DFT results

We ran G0W0@r2SCAN on hexagonal ZnTiO3 and found that its computed least direct gap by G0W0, before the exciton is 5.18 eV.
We ran G0W0@r2SCAN on double perovskite Cs2NaScCl6 and found that its computed least direct gap by G0W0, before the exciton is 7.41 eV.
We ran G0W0@r2SCAN on HgBeSe2 (I-42d) and found that its computed least direct gap by G0W0, before the exciton is 2.13 eV.
When C6H5ON2Cl (No. 14) is calculated with G0W0@r2SCAN, the computed least direct gap by G0W0, before the exciton is 6.69 eV.
When lithium niobate-type MgTiO3 (gap: G0W0) is calculated with G0W0@r2SCAN, the computed least direct gap by G0W0, before the exciton is 5.94 eV.
We ran G0W0@r2SCAN on CaNdAlO4 (I4mm) (remark: 4f levels left out) and found that its computed least direct gap by G0W0, before the exciton is 6.16 eV.
We ran G0W0@r2SCAN on SrNdAlO4 (No. 107) (remark: 4f levels left out) and found that its computed least direct gap by G0W0, before the exciton is 5.93 eV.
When Sm(OH)2Cl (No. 62) is calculated with G0W0@r2SCAN (remark: 4f levels left out), the computed least direct gap by G0W0, before the exciton is 7.73 eV.